Simulation summary

CdHgSnSiBi4 (space group #82) / LDA (remark: doubtful: it includes the strain energy of another functional's geometry) / Hg2SnSiBi4–Cd2SnSiBi4 mixing energy (I-4 endmembers as reference) 0.673 meV atom⁻¹